Calculated properties

r²SCAN+SOC predicts that barium thioaluminate (1 0 0) [P4/nbm] (3.8 Å thick layer) has a CBM depth below vacuum of 2.57 eV. MACE-MPA-0 (machine-learned potential) gives substitutional S on the Te site (3-fold site) in RuFeTe4 [P2/m] (1 in 16) an energy of substitution of 0.38 eV. AM05 predicts that SrNiSn<sub>2</sub> [P2<sub>1</sub>/m] has an electronic DOS in a window of about ±0.4 eV centered on the Fermi energy of 0.504 states/eV per atom. r2SCAN predicts that AuIn<sub>6</sub>Bi<sub>2</sub> (1 1 0) [P2/m] (7.6 Å thick layer) has an average nearest-neighbor distance of 2.886 Å, a height difference between the highest and lowest nuclei in the film of 5.883 Å and a shortest interatomic distance d<sub>min</sub> of 2.798 Å. r2SCAN gives a neutral Ti-on-Nb antisite (next to 4 Nb and 10 Ti) in Ti5Nb5Mo2 [C2/m] (36-atom cell) an electronic DOS in a window of about ±0.4 eV centered on the Fermi energy of 1.375 states/eV per atom. BLYP+D3(BJ) gives Cs<sub>2</sub>NH<sub>5</sub> [Cm] (remark: doubtful: it relaxed to a cell whose proportions differ from the given one's by over 8%) a reciprocal of the direction-averaged inverse hole effective mass of 1.284 mₑ, a G<sub>Hill</sub> of 3.73 GPa, a VRH Young's modulus of 10.08 GPa, a ν (Hill average) of 0.350 and a polycrystalline longitudinal sound velocity of 2.312 km s⁻¹. LDA gives CdZn<sub>2</sub>Te<sub>3</sub> (1 0 0) [Cmc2<sub>1</sub>] (13.1 Å thick layer) (remark: doubtful: it includes the strain energy of another functional's geometry) a surface formation energy of 0.42 J/m^2. WC predicts that Sc<sub>3</sub>Se<sub>2</sub>S<sub>2</sub> (1 1 0) [C2/m] (7.0 Å thick layer) (remark: doubtful: it includes the strain energy of another functional's geometry) has a surface formation energy of 0.90 J/m^2. SevenNet-0+D3(BJ) (machine-learned potential) predicts that the In<sub>Cd</sub> defect in Cd<sub>2</sub>HgZnSe<sub>4</sub> [Amm2] (substitution level 1/8) has an energy of substitution of -0.09 eV. PBEsol predicts that the Mn<sub>Ti</sub> defect (3-fold site) in Ti<sub>4</sub>AlN<sub>3</sub> [P6<sub>3</sub>/mmc] (with 12.5% manganese) (remark: doubtful: the moment doesn't fit the electron count, so bands are partly filled on this k-mesh) has a total magnetization of the cell of 0.745 Bohr magnetons and a maximum spin magnetic moment on a single atom of 0.725 Bohr magnetons. r2SCAN gives the neutral Sc<sub>Pt</sub> defect (5-fold site) in La<sub>2</sub>ScPt<sub>3</sub>Si<sub>4</sub> [P-4m2] (supercell of 30 atoms) an electronic DOS in a window of about ±0.4 eV centered on the Fermi energy of 0.397 states/eV per atom. r2SCAN gives the La<sub>Sr</sub> defect in SrMgPt<sub>2</sub>Zn [I-4m2] (substitution level 1/5) an energy of substitution of -0.68 eV. HSE06 gives the neutral V<sub>K</sub> defect (site 2 of 2) in K<sub>3</sub>Nb<sub>2</sub>BiO<sub>9</sub> [P-3m1] (supercell of 30 atoms) a calculated largest energy gap near the Fermi level of 2.143 eV, a calculated occupied-unoccupied gap of 0.000 eV, a total magnetization of the cell of 1 Bohr magnetons and a maximum spin magnetic moment on a single atom of 0.195 Bohr magnetons. PET-OMat-S+D3(BJ) (machine-learned potential) gives a free-standing 2D crystal of aluminum thiophosphate [C2/m] (3-layer-thick film) an energy of cleavage of 0.33 J/m^2. HSE06 predicts that BaZn6Si2 [P4/mmm] has an electronic DOS in a window of about ±0.4 eV centered on the Fermi energy of 0.232 states/eV per atom. HSE06 predicts that Sc<sub>4</sub>TiO<sub>4</sub>Se<sub>4</sub> (1 0 0) [C2/m] (13.1 Å thick layer) (remark: doubtful) has a calculated electronic band gap of 0.22 eV. HSE06 predicts that the neutral V<sub>Al</sub> defect (11-fold site) in Ag<sub>2</sub>Cu<sub>3</sub>Al<sub>8</sub> [Cmmm] (supercell of 26 atoms) has an electronic DOS in a window of about ±0.4 eV centered on the Fermi energy of 0.230 states/eV per atom. WC gives Rb2NbI6 [Fm-3m] a volume per atom of 40.1 Å^3/atom. HSEsol gives Ba<sub>7</sub>SrGe<sub>4</sub>As<sub>8</sub> [P1] (remark: doubtful: it includes the strain energy of another functional's geometry) a ΔE<sub>mix</sub> vs. P21/c Ba<sub>2</sub>GeAs<sub>2</sub> and P21/c Sr<sub>2</sub>GeAs<sub>2</sub> of 1.744 meV atom⁻¹. LDA predicts that a neutral B-on-Ni antisite in Mg2Ni3B [R-3m] (24-atom cell, from the pure elements) (remark: doubtful: it includes the strain energy of another functional's geometry) has a ΔE<sub>f</sub> of 1.20 eV. PBEsol gives the neutral Ag<sub>Pt</sub> defect in Y<sub>2</sub>PtAg [P4/mmm] (supercell of 32 atoms) an electronic DOS in a window of about ±0.4 eV centered on the Fermi energy of 0.702 states/eV per atom. r2SCAN predicts that the neutral Ca<sub>i</sub> defect in CaZnAsH [R-3m] (supercell of 56 atoms) has a maximum displacement of a host atom from its unrelaxed position of 0.329 Å. PBEsol predicts that NbW<sub>3</sub>Mo<sub>8</sub> (0 1 0) [Cmmm] (14.1 Å thick layer) has an electronic DOS in a window of about ±0.2 eV centered on the Fermi energy of 0.732 states/eV per atom. HSE06 predicts that the Sb<sub>Ga</sub> defect in Ti<sub>2</sub>GaC MAX phase (substitution level 1/8) has an electronic DOS in a window of about ±0.4 eV centered on the Fermi energy of 0.247 states/eV per atom.